formula	symmetry	functional	result
PtPb<sub>2</sub>	Fm-3m	optB86b-vdW	lowest optical phonon at the zone centre (negative if imaginary) 92.33 cm⁻¹
MgCaO2	Pmmn	PET-OMAD-S (machine-learned potential)	shear modulus (Hill average) 90.69 GPa; Young's modulus (Hill average) 219.8 GPa; Poisson's ratio (Hill average) 0.212; longitudinal speed of sound in a polycrystal 8.435 km/s; transverse speed of sound in a polycrystal 5.101 km/s; elastic Debye temperature 744.2 K
ScHfN	P-6m2	HISS+SOC	density of states within about 0.2 eV of the Fermi level 0.277 states/eV per atom
CaMgAgY	F-43m	HSE	lowest optical phonon at the zone centre (negative if imaginary) 69.54 cm⁻¹